- bare monoclinic-phase ZrO2 (-111) substrate, I atom (bonded to Hf, and to Zr of the surface; I-Hf 2.93 Å, I-surface Zr 3.20 Å) of intact adsorbed HfI4, adsorption density 0.75 nm⁻²: r²SCAN on r²SCAN+rVV10 geometries Bader charge of I (ground state) -0.60 e, Bader charge of I (with the core hole, counting its charge) 0.07 e, adsorbate's gain of Bader electrons with the core hole (which overstates the charge transfer) 0.22
- adsorbate-free CoSi2(111) cut to expose an intact Si-Co-Si sandwich layer, I atom (bonded to Hf, and to Co and Si of the surface; one of 2 alike) of intact adsorbed HfI4, adsorption density 0.91 nm⁻²: r²SCAN on r²SCAN+rVV10 geometries (remark: at best metastable, as a reacted form is lower) Bader charge of I (ground state) -0.34 e, Bader charge of I (with the core hole, counting its charge) 0.02 e, adsorbate's gain of Bader electrons with the core hole (which overstates the charge transfer) 0.74
- TiAl3 in I4/mmm, I trapped at a vacancy of Al, the lowest of the inequivalent Al sites, I next to 4 Ti and 8 Al: DFT (r2SCAN) Bader charge of I -1.26 e, Bader volume of I 27.2 Å³